Simulation summary

## ZnCdRh4O8 (space group F-43m)
DFT-LDA results
V/N: 11 Å3/atom